Computed values

| Crystal | Space group | Method | Remark | Bulk modulus divided by modulus of rigidity | Longitudinal sound velocity [km/s] | Transverse acoustic velocity [km/s] | Average sound speed v_avg [km/s] | Debye temperature (ΘD) [K] | Minimum lattice thermal conductivity [W m-1 K-1] |
|---|---|---|---|---|---|---|---|---|---|
| Fe₅GaAl₄ | P4/mmm | r2SCAN | metallic, and in good metals electrons carry most of the heat | 1.73 | 6.49 | 3.71 | 4.12 | 524 | 1.4 |
| Ba₂SrIr | Immm | r2SCAN+rVV10 | metallic, and in good metals electrons carry most of the heat | 1.62 | 2.34 | 1.36 | 1.51 | 126 | 0.22 |
| V₂Rh₃Pd | Cmmm | r2SCAN | metallic, and in good metals electrons carry most of the heat | 2.05 | 6.18 | 3.36 | 3.74 | 466 | 1.3 |
| LaCo4Ge6 | I-42m | r2SCAN | metallic, and in good metals electrons carry most of the heat | 2.08 | 5.34 | 2.89 | 3.22 | 384 | 0.99 |
| C₆H₈O₄Zn | P1̄ | r2SCAN+rVV10 | - | 1.97 | 4.17 | 2.30 | 2.56 | 365 | 1.1 |
| CmCl₃ | P6₃/m | r2SCAN | - | 1.96 | 3.38 | 1.86 | 2.08 | 211 | 0.46 |
| C₁₄H₁₈O₁₀S₂ | P1̄ | r2SCAN+rVV10 | - | 1.77 | 3.88 | 2.20 | 2.45 | 341 | 1.0 |
| Mg₃PdCu₂ | P3̄m1 | r2SCAN | metallic, and in good metals electrons carry most of the heat | 2.32 | 4.93 | 2.58 | 2.89 | 345 | 0.91 |